DFT (PBEsol) gives H₇LaNi₂ in Amm2 a magnetic moment of 0.00 μB/atom.
DFT (r2SCAN) gives bcc quicksilver a magnetic moment of 0.00 μB/atom.
DFT (r2SCAN) predicts that TiOsGe in Ima2 has a magnetic moment of 0.00 μB/atom.
DFT (PBE) gives rhenium(VI) oxide in Pnma a magnetic moment of 0.00 μB/atom.
DFT (r2SCAN) predicts that H₃LiMg in R3c has a magnetic moment of 0.00 μB/atom.
r²SCAN+U predicts that F₄NiRb in Pmma has a magnetic moment of 0.00 μB/atom.
DFT (r2SCAN) predicts that AsNaO₆Rh₂ in C2/m has a magnetic moment of 0.00 μB/atom.
DFT (r2SCAN) predicts that CuLiMnSe₂ in Fdd2 has a magnetic moment of 0.00 μB/atom.
DFT (r2SCAN) gives Lu₂MnPt₂ in Immm a magnetic moment of 0.00 μB/atom.
DFT (PBE) predicts that CaCO3 in P213 has a magnetic moment of 0.00 μB/atom.
r²SCAN+U gives Ba₆Co₆O₁₇ in Cm a magnetic moment of 0.00 μB/atom.
r²SCAN+rVV10 gives ClScSe in Pmmn a magnetic moment of 0.00 μB/atom.
r²SCAN+U gives MnNbO₆Sb in Cmmm a magnetic moment of 0.00 μB/atom.
r²SCAN+U gives FePdF6 in C2/m a magnetic moment of 0.50 μB/atom.
DFT (r2SCAN) gives BaCdGeS₄ in I4̄ a magnetic moment of 0.00 μB/atom.
r²SCAN+U+rVV10 gives Fe₂(OH)₂F₄·3H₂O in C2 a magnetic moment of 0.00 μB/atom.